Computed values

Formula, Case, Theory, Distance between Mo and its 4 nearest As neighbours [angstrom], Mo–As stretching force constant for the 4 nearest As neighbors [eV/Å²]
zinc-blende AlAs, "substitutional Mo on the Al site, q = +1, 2 unpaired spins", DFT-r2SCAN, 2.48, 8.4